Simulation summary

Pt3Al5 (C2/m, monoclinic) | PBEsol | volume 15.0 Å³/atom